Simulation summary

B-type gadolinium disilicate by r2SCAN (remark: the magnetic order is undecided) => magnetization M 0.00 μ_B/atom
BaTi(CN2)F4 (C2/m, monoclinic) by r²SCANh => calculated minimum direct band gap 2.95 eV, calculated band gap including spin-orbit coupling 2.93 eV, ρ 3.90 g/cc, formation energy with respect to competing phases 133 meV per atom
Ag3Cu3Ta2Te8 (R3m, rhombohedral), temperature: 600, bands: hse06, carriers: electrons, doping: 19 by strained cells' levels (r²SCAN, without spin-orbit coupling) => electron DP constant 0.8 eV
ScFeSi3 (I4mm, tetragonal) by r2SCAN => ρ 4.19 g/cc, formation energy with respect to competing phases 144 meV per atom, E_coh 4.91 eV atom⁻¹, DOS at the Fermi level 0.37 per eV per atom
CaY5P2S4 (P-3m1, trigonal) by r2SCAN => smallest eigenvalue of the plasma frequency tensor 2.34 eV, ratio of the two largest principal plasma energies (smaller/larger) 1, solar absorptance α_s (flat surface) 45 %, visible light transmittance of a film 10 nm thick 89 %, plasmonic figure of merit −ε′/ε″ at 633 nm 0.03, reflectivity R(λ = 633 nm) 18 %
Li2MgB4 (R-3m) by r2SCAN => volume per atom 11.0 Å3/atom
Rb2AgTaSe4 (Fddd, orthorhombic) by r²SCAN+rVV10 => modulus of rigidity 9 GPa, E-modulus 23 GPa
TaNb4C4N (C2/m, monoclinic) by r2SCAN => bulk modulus 312 GPa
Sr6Ge5N2 (Pmmn, orthorhombic) by r²SCAN+rVV10 => ρ 4.68 g/cc, formation energy with respect to competing phases -7 meV per atom, E_coh 4.01 eV atom⁻¹, DOS at the Fermi level 0.11 per eV per atom
Cr2TiV2O10 (Pc, monoclinic) by r²SCAN+U => ρ 4.58 g/cc, formation energy with respect to competing phases 51 meV per atom
TlPb6BiNiSi6O21 (P-1, triclinic) by r2SCAN (remark: the magnetic order is undecided) => highest magnetic moment on any atom 1.69 μ_B, μ_0M_s 0.00 T, energy change from FM to the most stable non-FM ordering 0.0 meV per magnetic atom
SnGe6Si (I-42m) by r2SCAN => magnetization M 0.00 μ_B/atom
Ti3C2Cl (P-3m1, trigonal) by PBEsol => room-temperature resistivity 32.4 μΩ-cm
Zn2Pt2GeO8 (C2/m, monoclinic) by r2SCAN => modulus of rigidity 56 GPa, E-modulus 149 GPa
Hg2Cd2ZnTe5 (I-4m2, tetragonal) by r²SCAN+rVV10 => volume per atom 33.3 Å3/atom
(11-20)-oriented Mo2CrHg3B6P12 surface (P-62m, hexagonal), no spin by r2SCAN => surface energy γ 1.51 J/m2